Formula; Symmetry; System; Method; Remark; Specific surface energy [J/m2]
chromium dibromide; P42/mnm, tetragonal; (0 0 1) facet, 3.7 Å film; HSE06; doubtful: it includes the strain energy of another functional's geometry; 0.2
Pb4SSe3; C2/m, monoclinic; (0 1 0) facet, 10.7 Å film; LDA; doubtful: it includes the strain energy of another functional's geometry; 0.5
gallium aluminum antimonide Ga4AlSb5; I-4, tetragonal; (1 0 0) facet, 9.7 Å film; r²SCAN; doubtful: it includes the strain energy of another functional's geometry; 0.8
Pd5Te; Cmmm; (100) surface, 8.1 Å film; TM; doubtful: it includes the strain energy of another functional's geometry; 1.6